Simulation summary

PBEsol on r2SCAN geometries run on Re_Ta in a-Ta50N32O18, averaged over sites (remark: not checked against measurements; a learned potential made the glass; only 2 sites gave a value; sites were chosen for an easy hop of the host's atom) finished: vacancy binding energy, Eb, with a neighbouring Ta vacancy (positive if attractive) = -0.06 eV, relative activation energy for vacancy hopping vs Ta (barrier difference less binding) = 0.77 eV
PBEsol on r2SCAN geometries run on Be_Ta in a-Ta4N, averaged over sites (remark: not checked against measurements; a learned potential made the glass; some hops differ from the host atom's; sites were chosen for an easy hop of the host's atom) finished: vacancy binding energy, Eb, with a neighbouring Ta vacancy (positive if attractive) = -0.21 eV, relative activation energy for vacancy hopping vs Ta (barrier difference less binding) = 0.13 eV